DFT results

We ran r²SCAN on diffusion of the interstitial O along the (211) twin boundary in C11b WSi2 (remark: not checked against measurements) and found that its energy of the defect at the boundary minus that of the same defect in bulk WSi₂ is -2.36 eV.

We ran r²SCAN on diffusion of the Si vacancy along the coincidence interface of tetragonal WSi2(110) with Ti-terminated TiN(111) (periodic interface cell with 4:9 surface cells, 0.2° between the lattices, TiN strain 1.2% × 0.4%) (remark: this method missed its lab check; an idealized interface) and found that its energy of the defect at the boundary minus that of the same defect in bulk WSi₂ is -1.14 eV.